* molecular N2 at an interstitial site in a-InGaZnO4 generated with a cooling rate of 3 K/ps, n-type limit with EF at the CBM, vs. N2 gas: DD-PBE0 (remark: a learned potential made the glass; not checked against measurements; without dispersion) std. dev. of E_form over sites bordering voids at charge 0 0.25 eV
* incorporated water (one molecule, as H2O or two hydroxyls) in amorphous In-Ga-Zn-O with [In]:[Ga]:[Zn] = 2:3:1, Fermi level at the conduction band minimum, against water vapour: DD-PBE0 (remark: a learned potential made the glass; not checked against measurements, and a related check on crystals missed; without dispersion) standard deviation over sites beside voids of the formation energy (charge 0, as two hydroxyls) 0.44 eV, standard deviation over sites beside voids of the formation energy (charge 0, as a whole molecule) 0.19 eV